crystal, theory, bulk modulus [GPa]
D022-ordered CrNi3, r²SCAN, 201